First-principles data

| Compound | System | Method | Remark | Cobalt solute magnetic moment [μ_B] |
|---|---|---|---|---|
| Co-doped (10-11)[1-210] symmetric tilt grain boundary in hcp Ru | substitutional solute on the Ru site, 2.53 atoms nm⁻² | DFT-LDA | the functionals differ on the solute's moment | 0.00 |
| substitutional Co on the Si site at the (112)[1-10] symmetric tilt grain boundary of C11b MoSi2 | solute coverage 1.22 atoms/nm² | DFT-LDA | the functionals differ on the solute's moment | 0.11 |
| Co at the Σ13 (431)[-111] symmetric tilt grain boundary in fcc Cu | substituting for Cu, 1.02 solute atoms per nm² | GGA-PBEsol | - | 1.50 |
| Co on the Al site at the Σ3 (111)[1-10] symmetric tilt grain boundary of CsCl-type RuAl | solute coverage 1.62 atoms/nm² | DFT-LDA | - | 1.17 |